With r²SCAN, we obtain for wurtzite ZnO with 16.7% Mg on the cation sublattice ((0001) film, -3% biaxial strain, one Zn40Mg8O48 SQS, single-domain) (remark: not checked against measurements) a piezoelectric coefficient e33 of 0.96 C/m2, a piezoelectric coefficient e31 of -0.80 C/m2, a piezoelectric coefficient e15 of -0.62 C/m2 and a clamped-film piezoelectric coefficient e31,f of -1.22 C/m2. Calculations on dissociative ionization of gaseous Cu(OH)2 by electron impact to give Cu(OH) + OH⁺ + 2 e⁻ with PBE0-D3(BJ)//ωB97X-D3(BJ) (remark: not checked against measurements; the double hybrid and the other functionals disagree) yield a 0 K thermochemical limit for the reaction of 16.02 eV. With GGA-PBEsol, we obtain for oxygen-deficient Ga-doped rutile TiO2 (2 Ti-site Ga and 1 O vacancy in 8 f.u.) (most stable configuration found, (101)-oriented film pseudomorphic on RuO2, P1 symmetry) (remark: not checked against measurements; for one orientation of the dopants) a strain energy referenced to the fully relaxed, stress-free cell of 16.6 meV per formula unit, a mean in-plane stress σ∥ (tension positive) of -4.9 GPa, an in-plane strain imposed via the basal lattice parameter (positive = tensile) of -2.78 % and an in-plane strain ε∥ applied via c (> 0 for tension) of 4.24 %. Calculations on Fe in an interstitial position (Fe_i) in 4H-silicon carbide (No. 186) with DD-RSH-CAM (remark: a lower state may be missing; this method missed its lab check on levels) yield a ZPL position for electron capture by a center of charge +2 of 2.17 eV, a lattice relaxation energy for electron capture by the +2 charge state of 0.40 eV, an avg. phonon energy (e⁻ capture at q = +2) of 92 meV, a lower-bound estimate of the Huang–Rhys parameter S for electron trapping in charge state +2 of 4.4, a classical activation energy for non-radiative electron capture by a centre of charge +2 of 1.96 eV and a vertical emission energy for radiative electron capture by the +2 state of 1.77 eV. Calculations on an F atom (bonded to Nb) of intact adsorbed NbF5 on α-cristobalite SiO2(101) with 4.9 single silanols per nm² (coverage 0.61 per nm²) with r2SCAN ΔSCF on r2SCAN+rVV10 geometries (remark: its lab check passed, but had no case like this) yield a F 1s core-level binding energy (CLBE, from the surface's pre-adsorption vacuum level, aligned to one measured peak) of 692.23 eV. Calculations on a Ga atom (bonded to 4 O; 3.52 Å from the defect) at interstitial H (charge +1; as a hydroxyl; nearest metals Zn at 2.3 Å, In at 2.6 Å, In at 2.8 Å, Ga at 2.8 Å and Zn at 3.3 Å) in amorphous InGaZnO_x (In/Ga/Zn molar ratio 1/1/2) with r²SCAN (remark: such values missed their lab check; a learned potential made the glass) yield a nuclear quadrupole coupling constant C_Q of ⁷¹Ga of 16.5 MHz and an electric field gradient asymmetry parameter of 0.32. With r2SCAN-D4//ωB97X-D3(BJ), we obtain for the reactant complex of the gas-phase abstraction Ir(EtCp)(chd) + H → Ir(cyclo[C(CHCH3)CHCHCHCH])(chd) + H2 (doublet; chd: 1,3-cyclohexadiene) (remark: not checked against measurements) a H − H(separated reactants) at 298 K of -4.0 kJ/mol. With ωB97X-D3(BJ), we obtain for gaseous OsS3⁺ (doublet, cation of: osmium trisulfide) a center-to-ligand Os-S separation of 2.045 Å and an angle subtended at Os by two S atoms of 114 deg. With RPBE on r2SCAN geometries, we obtain for interstitially incorporated Al in amorphous Ta50C25N25 (initial guess: largest voids, structure relaxed, mean across sites) (remark: not checked against measurements; a learned potential made the glass; the glass settled further at some sites) a formation energy with μ_Al = E(bulk Al) of 0.27 eV. Calculations on a vacancy of Al in α-Al2O3 (R-3c) (charge -2, spin 1/2, about C1 symmetry, nucleus: Al with 6 O at 1.86 to 1.94 Å, 1.89 Å from the atom with the most spin) with PBEsol on HSE06 geometries (remark: the isotropic part lacks core polarization) yield an isotropic ²⁷Al HFCC of -15.0 MHz and a ²⁷Al anisotropic hyperfine constant b (A∥ = a + 2b) of 0.73 MHz. With r²SCAN, we obtain for (0001) cleavage of bismuth (Bi) (No. 166) (A7 structure, cleaved between atomic layers separated by 2.53 Å) a cleavage stress σ at an opening of 0.15 Å (unrelaxed) of 0.86 GPa, a cleavage stress σ at an opening of 0.3 Å (unrelaxed) of 1.36 GPa, a cleavage stress σ at an opening of 0.45 Å (unrelaxed) of 1.65 GPa, a cleavage stress σ at an opening of 0.6 Å (unrelaxed) of 1.80 GPa, a cleavage stress σ at an opening of 0.69 Å (unrelaxed) of 1.81 GPa and a cleavage stress σ at an opening of 0.8 Å (unrelaxed) of 1.79 GPa. With PBE0-D3(BJ)//ωB97X-D3(BJ), we obtain for the unimolecular gas-phase decomposition of AlCl(NH2)2 to AlCl(NH2) + NH2 (remark: not checked against measurements) a BDE(0 K) of 4.37 eV. Calculations on the aqueous cleavage of the Si-H bond of Si(SiH3)(NH2)(OH)-H (a cluster model of silicon with nitrogen) by F⁻ (3 additional explicit H₂O, etchant at 1 mol L⁻¹, associative reaction path) with r2SCAN-D4/SMD//B3LYP-D4 (remark: this method missed its lab check; the change with temperature is unreliable) yield a base-10 logarithm of the per-bond Eyring rate in s⁻¹ at 80 °C and an etchant concentration of 1 mol L⁻¹ of 1.3. Calculations on the gas-phase dissociative ionization e⁻ + ZrCl2(NEtMe) → ZrCl(NEtMe)⁺ (rearranged) + Cl + 2 e⁻ with B2GP-PLYP-D3(BJ)//ωB97X-D3(BJ) (remark: not checked against measurements) yield a 0 K thermochemical limit for the reaction of 11.22 eV. Calculations on the gas-phase ion-pair dissociation e⁻ + SF4Br → SF3Br⁺ + F⁻ + e⁻ with B2GP-PLYP-D3(BJ)//ωB97X-D3(BJ) (remark: not checked against measurements; a species has a lower, rearranged form; the neutral has a lower form) yield a 0 K thermochemical limit for the reaction of 7.73 eV. Calculations on the cleavage by aqueous OH⁻ of the P–O bond in the PSG cluster model PO(OH)2-OSi(OH)3 (3 further explicit waters, etchant at 1 mol/L, an alternative to the lowest path found, dissociative path) with ωB97M-V/C-PCM//B3LYP-D4 (remark: this method missed its lab check; rough, as a constrained structure stands in for a saddle) yield a Gibbs free energy barrier at 25 °C (largest rise from the reactants or any preceding minimum) of 138.0 kJ/mol. Calculations on an N dangling bond (back-bonded to two Ga and one Al) near the Al2O3/Al0.25Ga0.75N(0001) interface (1.1 Å into the Al0.25Ga0.75N from interface 2, the N face, (000-1), of Al0.25Ga0.75N against Al2O3, total charge 0, reaction: N-H + H′2 → N-H′ + HH′) with RPBE (remark: one path at one site in one model; not checked against measurements) yield an initial state (IS) energy with the noninteracting neutral passivated defect and H2 gas molecule as the reference of 1.92 eV, a relative energy of the transition structure (zero: neutral passivated defect alone + gaseous H2) of 4.34 eV and a final-state energy minus the summed energies of the separate neutral passivated site and gas-phase H2 molecule of 1.92 eV. With CCSD(T)//ωB97X-D3(BJ), we obtain for the reaction of ScBr3 with HI to form ScBr2I and HBr in the gas phase (remark: the same calculation in ωB97M-V missed its lab check on transition metals' reaction enthalpies) a 298 K reaction enthalpy of 11.3 kJ/mol. With r2SCAN+rVV10 with HSE06 band edges, we obtain for O on Te's site in ZnTe (F-43m) a highest thermodynamically stable charge state of 0.00 e and a lowest value of q among the stable charge states of -2 e. With RPBE//rev-vdW-DF2, we obtain for atomic H adsorbed on Al-terminated θ-CuAl2(001) precovered with 15.7 Al per nm² (supercell area of 1.46 nm²) (remark: the same calculation in rev-vdW-DF2 missed its lab check on clean surfaces) a formation energy w.r.t. H2 gas of -0.06 eV and an adsorption energy penalty vs. the clean surface (positive = weaker binding) of -0.03 eV. With scalar-relativistic r2SCAN, we obtain for a single gas-phase pair of neutral Sc and Cs atoms (lowest-lying electronic state obtained) an energy of the HOMO with the atoms 0.6 Å apart of -1.52 eV, an energy of the HOMO with the atoms 0.7 Å apart of -3.37 eV, an energy of the HOMO with the atoms 0.8 Å apart of -3.82 eV, an energy of the HOMO with the atoms 0.9 Å apart of -3.92 eV, an energy of the HOMO with the atoms 1 Å apart of -3.78 eV and an energy of the HOMO with the atoms 1.1 Å apart of -3.48 eV. Calculations on gaseous Ag(OH) (name: hydroxosilver) with ωB97M-V without VV10//ωB97X-D3(BJ) (remark: not checked against measurements) yield an orientationally averaged static electronic polarizability of 4.82 Å^3. Calculations on the gas-phase reaction TeH(NCO) → Te + HNCO with transition-state theory on ωB97M(2)//PBE0-D3(BJ) (remark: not checked against measurements; the products need a change of spin) yield a log10 of the high-pressure-limit unimolecular rate constant k∞ in s⁻¹ at 200 °C of -5.8, a log10 of the high-pressure-limit unimolecular rate constant k∞ in s⁻¹ at 300 °C of -2.4 and a log10 of the high-pressure-limit unimolecular rate constant k∞ in s⁻¹ at 400 °C of -0.1. Calculations on the reaction C4H10N* + H2O → BuNH2 + OH* at a full inhibitor layer of butylamine (bound by BuNH2 + OH* → C4H10N* + H2O; 4.2 per nm²) on amorphous HfO2 with 6.7 OH per nm² (1.19 nm² cell, gas at 10 Pa) with transition-state theory on HSE06-D3(BJ)//r2SCAN+rVV10 (remark: r2SCAN+rVV10 missed its lab check on layers' densities and losses; a higher saddle may lie on the way; a lower path may exist; an unconfirmed saddle; one patch of a glass that a learned potential made; with estimated vibrations) yield a log10 of the site-normalized net reaction rate in s⁻¹ at 150 °C, with competing channels neglected of -0.9, a log10 of the site-normalized net reaction rate in s⁻¹ at 250 °C, with competing channels neglected of -0.1, a log10 of the site-normalized net reaction rate in s⁻¹ at 350 °C, with competing channels neglected of 0.4 and a log10 of the site-normalized net reaction rate in s⁻¹ at 450 °C, with competing channels neglected of 0.9. Calculations on Rh_Ni in a-Ni50Zr50 (unweighted average over sites) with PBEsol on r2SCAN geometries (remark: the same calculation in r2SCAN missed its lab check; a learned potential made the glass; only 1 site gave a value; sites were chosen for an easy hop of the host's atom) yield a Q − Q_self for the vacancy hop, with Ni as the self-diffusing atom (barrier difference less binding) of -0.01 eV. Calculations on a film of 4 WS2 monolayers stacked AbA, BcB, CaC, AcA from bottom to top (stacking listed bottom to top, anions in uppercase) with DFT-LDA (remark: not checked against measurements) yield a mean on-site electrostatic potential of layer 2 with respect to that of layer 1 (layers labeled from the bottom) of -66.8 mV, a mean on-site electrostatic potential of layer 3 with respect to that of layer 2 (layers labeled from the bottom) of -79.1 mV and a mean on-site electrostatic potential of layer 4 with respect to that of layer 3 (layers labeled from the bottom) of -13.1 mV. Calculations on an O atom (bonded to 2 In and 1 Ga; 2.67 Å from the defect) at an O vacancy holding one H (charge +1; as H on metal; the missing O was bonded to 1 In, 2 Ga and 1 Zn; nearest metals Ga at 1.8 Å, Zn at 2.1 Å, In at 2.3 Å, Ga at 2.3 Å and Ga at 3.4 Å) in non-crystalline InGaZnO4 with HSE06 on r2SCAN geometries (remark: such values missed their lab check; a learned potential made the glass) yield an oxygen-17 quadrupolar coupling C_Q of 5.37 MHz. Calculations on a (110) superlattice of perovskite SrTiO3 and SrZrO3 (1 and 1 cation planes in turn, stress-free, space group P21) with HSE06 on r2SCAN+rVV10 geometries (remark: not checked against measurements) yield a computed energy gap of 4.4 eV. With r2SCAN+rVV10 on rescaled r2SCAN geometries, we obtain for F trapped at a vacancy of Ir in IrO2 (P42/mnm) (F next to 2 Ir and 1 O, host O displaced off the lattice sites) (remark: not checked against measurements) a vacancy trapping energy of interstitial fluorine neglecting zero-point energy (positive when trapping is favorable) of 1.29 eV and an Eb(F–vacancy) for interstitial F (positive = bound, incl. r²SCAN ZPE) of 1.30 eV. Calculations on gaseous MoMe⁺ (quintet, cation of: methylmolybdenum) with ωB97X-D3(BJ) yield a Mo–C distance of 2.071 Å. Calculations on a Ga atom (neighbours O at 1.81, 1.84 and 1.86 Å; nearest metal Zn at 2.86 Å; 3.18 Å from the defect) with the most spin in its sphere at an O vacancy holding one H (charge 0; as H on metal; the missing O was bonded to 1 In, 1 Ga and 1 Zn; nearest metals Ga at 1.8 Å, In at 2.1 Å, Zn at 2.5 Å, Ga at 2.9 Å and Zn at 3.1 Å) in amorphous InGaZnO_x (In/Ga/Zn molar ratio 1/2/1) with LAK on r2SCAN geometries (remark: not checked against measurements; a learned potential made the glass; it may ionize in a larger cell; the isotropic part lacks core polarization; this form is never the stable one in HSE06) yield a ⁶⁹Ga isotropic hyperfine coupling constant of 1129 MHz, a ⁶⁹Ga principal hyperfine coupling (smallest in magnitude) of 1067 MHz, a ⁶⁹Ga hyperfine tensor eigenvalue of second-largest magnitude of 1071 MHz and a ⁶⁹Ga hyperfine coupling Azz (largest-magnitude principal value) of 1249 MHz. With DFT-LDA, we obtain for Ti-doped antipolar orthorhombic Pbca HfO2 with 3.12% of the cation sites occupied by Ti (zero stress, one Hf31TiO64 special quasirandom structure (SQS)) (remark: not checked against measurements) a ΔE relative to the polar Pca2_1 phase of -18.1 meV per formula unit.